First-principles data

| Compound | Space group | System | Method | Remark | Ionization potential [eV] |
|---|---|---|---|---|---|
| trigonal Li3LaAs2(10-10) surface | P-3m1, no. 164 | 18.7 Å film | r²SCAN | - | 4.1 |
| orthorhombic MgCdO2(100) surface | Pmmn, no. 59 | 9.4 Å film | PBEsol | - | 4.7 |
| In4GaNAs4 | I-4 | (100) surface, 13.6 Å film | PBEsol | - | 4.8 |
| Li2BaCaP2 | P-3m1 | (11-20) surface, 11.0 Å film | LDA | - | 3.6 |
| monoclinic FeF2(110) surface | C2/m, no. 12 | 9.2 Å film | WC | not the ground state | 4.4 |
| Ge2PtS2Te2 | - | neutral antisite Ge on the Pt sublattice in a sheet, 35-atom cell | SG4 | - | 5.6 |
| trigonal NaFeO6I(11-20) surface | P312, no. 149 | 5.0 Å film | vdW-DF2 | doubtful | 6.6 |
| monoclinic Sc5Ga2N7(001) surface | C2/m, no. 12 | 13.7 Å film | LDA | - | 4.0 |
| HgZnSe2 | - | (100) film, about 11 Å thick ({10-10} on the underlying hexagonal axes) | HSEsol | - | 6.1 |
| monoclinic BaAu4As2(010) surface | C2/m, no. 12 | 13.2 Å film | r²SCAN | - | 4.1 |
| monoclinic TaO2(010) surface | P21/c, no. 14 | 9.6 Å film | r2SCAN+D3(BJ)-ATM | - | 4.7 |
| triclinic LuMoO4Cl(010) surface | P-1, no. 2 | 11.9 Å film | HSE06 | - | 9.0 |
| monoclinic AsP3 | Cm, no. 8 | 2D slab, 2 layers | rVV10 | doubtful | 5.8 |
| SrHN | I4mm | (110) surface, 13.2 Å film | HLE17 | - | 3.2 |
| monoclinic MgNd2TiO6(010) surface | P21/c, no. 14 | 8.4 Å film | PBEsol | - | 4.3 |
| SrS3 | - | (100) film, about 13 Å thick, with O for the outermost S | PBEsol | doubtful: the cells may differ in a second way, such as a distortion that only some of them made, so their differences needn't come from the stated change | 4.6 |